harmonic transition-state theory on RPBE//rev-vdW-DF2 run on the reaction Mo((CH3)3CNH)((CH3)3CN)N* + H* → Mo((CH3)3CN)N* + (CH3)3CNH2* on Mo/N-terminated β-Mo2N(001) (remark: the barrier may be far too high, as the path may not begin at the reactant's lowest pose; only an estimate, as no saddle converged) finished: log10(k_f/s⁻¹) at 200 °C, per site at unit coverages = -3.4, log10(k_f/s⁻¹) at 300 °C, per site at unit coverages = -0.2, log10(k_f/s⁻¹) at 400 °C, per site at unit coverages = 2.0
harmonic transition-state theory on RPBE//rev-vdW-DF2 run on elementary step HI* → H* + I* on Cl/Rh(111) (Cl precoverage 7.0 nm⁻²), lateral cell area: 1.01 nm² (remark: an adsorbed state may be short-lived; the reactant is unbound in this method, so this means little) finished: log10 of the rate constant of the forward reaction in s⁻¹ at 200 °C = 10.8, log10 of the rate constant of the forward reaction in s⁻¹ at 300 °C = 11.2, log10 of the rate constant of the forward reaction in s⁻¹ at 400 °C = 11.5
harmonic transition-state theory on optB88-vdW//rev-vdW-DF2 run on reaction C2* → 2 C* on Al/Co-terminated CoAl(110) precovered with 14.3 Al per nm², lateral cell area: 0.91 nm² (remark: the same calculation in rev-vdW-DF2 missed its lab check on clean surfaces' barriers; an adsorbed state may be short-lived; the barrier may be too high, as the path starts above the reactants' lowest state; the surface itself rearranges) finished: log10 of the rate constant of the forward reaction in s⁻¹ at 200 °C = 3.9, log10 of the rate constant of the forward reaction in s⁻¹ at 300 °C = 5.4, log10 of the rate constant of the forward reaction in s⁻¹ at 400 °C = 6.6
harmonic transition-state theory on RPBE//rev-vdW-DF2 run on N2H4* dissociation to NH2NH* + H* on Cl/Mo(321) with 7.2 Cl atoms/nm², lateral cell area: 1.11 nm² finished: log10 of the rate constant of the forward reaction in s⁻¹ at 200 °C = 4.9, log10 of the rate constant of the forward reaction in s⁻¹ at 300 °C = 6.3, log10 of the rate constant of the forward reaction in s⁻¹ at 400 °C = 7.3, log₁₀(k_−1/s⁻¹), reverse step, per site with θ = 1 for each reacting adsorbate, T = 300 °C = 3.5
harmonic transition-state theory on optB88-vdW//rev-vdW-DF2 run on CCCHCC(ads) → CCHCC(ads) + C(ads) on the mixed Al/Cu-terminated θ-CuAl2(101) surface (remark: the same calculation in rev-vdW-DF2 missed its lab check on barriers; the saddle has no imaginary mode on a rigid slab; the barrier may be too low, as DFT didn't follow the whole path) finished: log10 of the rate constant of the forward reaction in s⁻¹ at 200 °C = -4.1, log10 of the rate constant of the forward reaction in s⁻¹ at 300 °C = -1.1, log10 of the rate constant of the forward reaction in s⁻¹ at 400 °C = 1.0
harmonic transition-state theory on RPBE//rev-vdW-DF2 run on the reaction AlH(CH3)2* → AlH(CH3)* + CH3* on Al-terminated RuAl(100) precovered with 2.5 (EtCp) per nm², 1.61 nm² cell (remark: the layer rearranges into a higher form than its reference, and a lower one may exist; the barrier may be too high, as the path starts above the reactants' lowest state; the search may have missed a lower arrangement of the layer; the barrier may be too low, as DFT didn't follow the whole path; the reactant is unbound in this method, so this means little) finished: log10 of the rate constant of the forward reaction in s⁻¹ at 200 °C = -6.7, log10 of the rate constant of the forward reaction in s⁻¹ at 300 °C = -3.2, log10 of the rate constant of the forward reaction in s⁻¹ at 400 °C = -0.8
harmonic transition-state theory on r2SCAN+rVV10//rev-vdW-DF2 run on Ta(CH3)3Cl2* → Ta(CH3)2Cl2* + CH3* on Al/Al3Ta(110) (Al-terminated substrate, 17.2 added Al/nm²), lateral cell area: 1.4 nm² (remark: the same calculation in rev-vdW-DF2 missed its lab check on clean surfaces' barriers; may be too fast, as any rise to the separated fragments isn't counted; DFT didn't follow the whole path) finished: log10 of the rate constant of the forward reaction in s⁻¹ at 200 °C = 4.2, log10 of the rate constant of the forward reaction in s⁻¹ at 300 °C = 5.6, log10 of the rate constant of the forward reaction in s⁻¹ at 400 °C = 6.5, log10 of the fraction of gas-phase collisions with the surface that lead to reaction at 300 °C = -7.8
harmonic transition-state theory on RPBE//rev-vdW-DF2 run on the reaction HCOOH* → CHOH* + O* on Ru(0001) precovered with 2.5 acac per nm², 1.59 nm² cell, acac: acetylacetonate (remark: the reactant is unbound in this method, so this means little) finished: log10 of the rate constant of the forward reaction in s⁻¹ at 200 °C = 7.6, log10 of the rate constant of the forward reaction in s⁻¹ at 300 °C = 8.6, log10 of the rate constant of the forward reaction in s⁻¹ at 400 °C = 9.2
harmonic transition-state theory on r2SCAN+rVV10//rev-vdW-DF2 run on Ni(CH3)Cl* dissociation to NiCl* + CH3* on NiAl(100)-Al (remark: the same calculation in rev-vdW-DF2 missed its lab check on barriers; the saddle has no imaginary mode on a rigid slab) finished: log10 of the rate constant of the forward reaction in s⁻¹ at 200 °C = 7.5, log10 of the rate constant of the forward reaction in s⁻¹ at 300 °C = 8.5, log10 of the rate constant of the forward reaction in s⁻¹ at 400 °C = 9.2, log₁₀(k_−1/s⁻¹), reverse step, per site with θ = 1 for each reacting adsorbate, T = 300 °C = 7.3
harmonic transition-state theory on r2SCAN+rVV10//rev-vdW-DF2 run on surface reaction NH3* + I* → NH2* + HI* on the Si-terminated Mo5Si3(110) surface (remark: the same calculation in rev-vdW-DF2 missed its lab check on barriers) finished: log10(k_f/s⁻¹) at 200 °C, per site at unit coverages = -7.1, log10(k_f/s⁻¹) at 300 °C, per site at unit coverages = -3.6, log10(k_f/s⁻¹) at 400 °C, per site at unit coverages = -1.2, log₁₀(k_−1/s⁻¹), reverse step, per site with θ = 1 for each reacting adsorbate, T = 300 °C = 6.5
harmonic transition-state theory on r2SCAN+rVV10//rev-vdW-DF2 run on dissociation of adsorbed HCO to adsorbed CH and O on Sc/Si-terminated ScSi(010) (unit cell with c < a < b) (remark: the same calculation in rev-vdW-DF2 missed its lab check on barriers) finished: log10 of the rate constant of the forward reaction in s⁻¹ at 200 °C = 5.1, log10 of the rate constant of the forward reaction in s⁻¹ at 300 °C = 6.5, log10 of the rate constant of the forward reaction in s⁻¹ at 400 °C = 7.6, log₁₀(k_−1/s⁻¹), reverse step, per site with θ = 1 for each reacting adsorbate, T = 300 °C = -2.4
harmonic transition-state theory on rev-vdW-DF2 run on reaction hfac* + HI* → Hhfac* + I* on Cu(111), Hhfac: hexafluoroacetylacetone (enol), hfac: hexafluoroacetylacetonate (remark: this method missed its lab check on barriers; the path may rise further; only an estimate, as no saddle converged) finished: log10(k_f/s⁻¹) at 200 °C, per site at unit coverages = 11.0, log10(k_f/s⁻¹) at 300 °C, per site at unit coverages = 11.2, log10(k_f/s⁻¹) at 400 °C, per site at unit coverages = 11.4, log₁₀(k_−1/s⁻¹), reverse step, per site with θ = 1 for each reacting adsorbate, T = 300 °C = 0.6
harmonic transition-state theory on rev-vdW-DF2 run on elementary step Rh(CH2CHCH2)(CO)2* → Rh(CH2CCH2)(CO)2* + H* on the Cl-precovered (7.6 per nm²) Si-terminated RhSi(011) surface of MnP type, axes b < a < c, lateral cell area: 1.58 nm² (remark: this method missed its lab check on clean surfaces' barriers; the layer rearranges into a higher form than its reference, and a lower one may exist; the barrier may be too low, as DFT didn't follow the whole path; may be too fast, as any rise to the separated fragments isn't counted) finished: log10 of the rate constant of the forward reaction in s⁻¹ at 200 °C = 4.5, log10 of the rate constant of the forward reaction in s⁻¹ at 300 °C = 6.2, log10 of the rate constant of the forward reaction in s⁻¹ at 400 °C = 7.5, log10 γ (reaction probability per gas-phase collision with the surface, no blocking by the layer, 300 °C) = -4.4
harmonic transition-state theory on optB88-vdW//rev-vdW-DF2 run on the reaction HfCp2Cl2* → HfCpCl2* + (Cp)* on Hf/N-terminated HfN(100) (remark: the same calculation in rev-vdW-DF2 missed its lab check on barriers; DFT didn't follow the whole path) finished: log10 of the rate constant of the forward reaction in s⁻¹ at 200 °C = 11.6, log10 of the rate constant of the forward reaction in s⁻¹ at 300 °C = 11.7, log10 of the rate constant of the forward reaction in s⁻¹ at 400 °C = 11.7, log₁₀(k_−1/s⁻¹), reverse step, per site with θ = 1 for each reacting adsorbate, T = 300 °C = -2.8, log10 of the fraction of gas-phase collisions with the surface that lead to reaction at 300 °C = 0.0
harmonic transition-state theory on r2SCAN+rVV10//rev-vdW-DF2 run on reaction Hacac* → acac* + H* on Al/Cu-terminated η2-CuAl(001) (axes b < c < a), Hacac: acetylacetone (enol), acac: acetylacetonate (remark: the same calculation in rev-vdW-DF2 missed its lab check on barriers; the surface itself rearranges) finished: log10 of the rate constant of the forward reaction in s⁻¹ at 200 °C = 5.2, log10 of the rate constant of the forward reaction in s⁻¹ at 300 °C = 6.6, log10 of the rate constant of the forward reaction in s⁻¹ at 400 °C = 7.6, log₁₀(k_−1/s⁻¹), reverse step, per site with θ = 1 for each reacting adsorbate, T = 300 °C = 1.8, log10 of the fraction of gas-phase collisions with the surface that lead to reaction at 300 °C = 0.0
harmonic transition-state theory on optB88-vdW//rev-vdW-DF2 run on reaction Al(C2H5)(Cp)* → Al(Cp)* + C2H5* on Al-terminated D023-ZrAl3(110) (remark: the same calculation in rev-vdW-DF2 missed its lab check on barriers; no saddle, as the path falls straight to the products) finished: log10 of the rate constant of the forward reaction in s⁻¹ at 200 °C = 12.7, log10 of the rate constant of the forward reaction in s⁻¹ at 300 °C = 12.7, log10 of the rate constant of the forward reaction in s⁻¹ at 400 °C = 12.6, log₁₀(k_−1/s⁻¹), reverse step, per site with θ = 1 for each reacting adsorbate, T = 300 °C = 11.3
harmonic transition-state theory on RPBE//rev-vdW-DF2 run on Si2Cl6* → 2SiCl3* step on Si-terminated CoSi2(111) + 16.1 Si/nm², lateral cell area: 1.12 nm² (remark: a lower path, on which other bonds change too, may exist; only an estimate, as no saddle converged; may be too fast, as any rise to the separated fragments isn't counted; the reactant is unbound in this method, so this means little) finished: log10 of the rate constant of the forward reaction in s⁻¹ at 200 °C = -6.3, log10 of the rate constant of the forward reaction in s⁻¹ at 300 °C = -2.9, log10 of the rate constant of the forward reaction in s⁻¹ at 400 °C = -0.5
harmonic transition-state theory on r2SCAN+rVV10//rev-vdW-DF2 run on CH3CHCHC(ads) → CH2CHCHC(ads) + H(ads) on the Co(0001) surface (remark: the same calculation in rev-vdW-DF2 missed its lab check on barriers; its magnetic state may differ from rev-vdW-DF2's) finished: log10 of the rate constant of the forward reaction in s⁻¹ at 200 °C = 9.1, log10 of the rate constant of the forward reaction in s⁻¹ at 300 °C = 9.7, log10 of the rate constant of the forward reaction in s⁻¹ at 400 °C = 10.1, log₁₀(k_−1/s⁻¹), reverse step, per site with θ = 1 for each reacting adsorbate, T = 300 °C = 7.8
harmonic transition-state theory on optB88-vdW//rev-vdW-DF2 run on reaction Ir(Me-amd)(CO)2* → Ir(CO)2* + Me-amd* on Ir(111) precovered with 23.0 B per nm², 1.61 nm² cell, Me-amd: N,N'-dimethylacetamidinate (remark: the same calculation in rev-vdW-DF2 missed its lab check on clean surfaces' barriers; the layer has a lower arrangement that the search missed; the barrier may be far too high, as the path may not begin at the reactant's lowest pose; the search may have missed a lower arrangement of the layer; DFT didn't follow the whole path; may be too fast, as any rise to the separated fragments isn't counted) finished: log10 of the rate constant of the forward reaction in s⁻¹ at 200 °C = -0.5, log10 of the rate constant of the forward reaction in s⁻¹ at 300 °C = 1.9, log10 of the rate constant of the forward reaction in s⁻¹ at 400 °C = 3.5, log10 of the fraction of gas-phase collisions with the surface that lead to reaction at 300 °C = 0.0
harmonic transition-state theory on rev-vdW-DF2 run on dissociation of adsorbed SiHCl3 into adsorbed SiHCl2 and Cl on the Si-terminated C54-TiSi2(111) surface precovered with 4.4 CH3CH(CH3)O/nm², lateral cell area: 1.36 nm² (remark: this method missed its lab check on clean surfaces' barriers; the surface itself rearranges; the layer rearranges into a lower form than its reference; the layer has a lower arrangement that the search missed; counts from the reactant's rearranged layer; the search may have missed a lower arrangement of the layer; the barrier may be too low, as DFT didn't follow the whole path; a lower path may have been missed) finished: log10 of the rate constant of the forward reaction in s⁻¹ at 200 °C = -5.1, log10 of the rate constant of the forward reaction in s⁻¹ at 300 °C = -2.0, log10 of the rate constant of the forward reaction in s⁻¹ at 400 °C = 0.2
harmonic transition-state theory on RPBE//rev-vdW-DF2 run on reaction SiHCl3* → SiCl3* + H* on Si-terminated NbSi2(10-12) precovered with 7.8 CH3 per nm², lateral cell area: 1.53 nm² (remark: the surface itself rearranges; the layer rearranges into a higher form than its reference, and a lower one may exist; may include a further rebuilding of the surface; the saddle is mainly another motion than the bond's breaking; may be too fast, as any rise to the separated fragments isn't counted; the reactant is unbound in this method, so this means little) finished: log10 of the rate constant of the forward reaction in s⁻¹ at 200 °C = -8.6, log10 of the rate constant of the forward reaction in s⁻¹ at 300 °C = -5.0, log10 of the rate constant of the forward reaction in s⁻¹ at 400 °C = -2.5
harmonic transition-state theory on rev-vdW-DF2 run on formation of H* and I* from HI* on Si-terminated tetragonal WSi2(112) precovered with 4.8 × 10¹⁴ Cl atoms/cm², lateral cell area: 1.24 nm² (remark: this method missed its lab check on clean surfaces' barriers) finished: log10 of the rate constant of the forward reaction in s⁻¹ at 200 °C = 9.4, log10 of the rate constant of the forward reaction in s⁻¹ at 300 °C = 9.9, log10 of the rate constant of the forward reaction in s⁻¹ at 400 °C = 10.3
harmonic transition-state theory on optB88-vdW//rev-vdW-DF2 run on CH3C(CH3)N(ads) → CH3C(CH2)N(ads) + H(ads) on NiSi(010) (Ni/Si termination, b < a < c) (remark: the same calculation in rev-vdW-DF2 missed its lab check on barriers) finished: log10 of the rate constant of the forward reaction in s⁻¹ at 200 °C = 5.0, log10 of the rate constant of the forward reaction in s⁻¹ at 300 °C = 6.2, log10 of the rate constant of the forward reaction in s⁻¹ at 400 °C = 7.0, log₁₀(k_−1/s⁻¹), reverse step, per site with θ = 1 for each reacting adsorbate, T = 300 °C = 5.9
harmonic transition-state theory on r2SCAN+rVV10//rev-vdW-DF2 run on elementary step MoI4(ads) + Si(ads) → MoI3(ads) + SiI(ads) on tetragonal MoSi2(110) (Mo/Si termination) (remark: the same calculation in rev-vdW-DF2 missed its lab check on barriers) finished: log10(k_f/s⁻¹) at 200 °C, per site at unit coverages = 0.0, log10(k_f/s⁻¹) at 300 °C, per site at unit coverages = 2.2, log10(k_f/s⁻¹) at 400 °C, per site at unit coverages = 3.8, log₁₀(k_−1/s⁻¹), reverse step, per site with θ = 1 for each reacting adsorbate, T = 300 °C = 9.8